Simulation summary

When LiAlI4 (lithium tetraiodoaluminate) [P-4m2] is calculated with PBE+D3(BJ), the V/N is 33.2 Å³/atom.
We ran DFT-PBE on GaNbO4 (gallium niobate) [Cmmm] and found that its cell parameter a is 6.547 Å, its lattice constant b is 6.800 Å, its cell parameter along the c axis is 3.038 Å, its volumetric mass density is 5.564 g cm⁻³, its mean NN distance is 1.992 Å and its distance from oxygen to the closest atom in its first coordination shell is 1.987 Å.
We ran revPBE on dhcp Al [P63/mmc] (+2% biaxial strain in the (0001) plane) and found that its density of electronic states g(E) within roughly 0.2 eV on either side of the Fermi level is 0.427 states/eV per atom and its average vF is 12.73 10⁵ m/s.
When CoZnO2 [P3m1] (-0.75% biaxial strain in the (0001) plane) is calculated with PET-OMat-S (machine-learned potential) (remark: not the ground state), the V/N is 12.3 Å³/atom.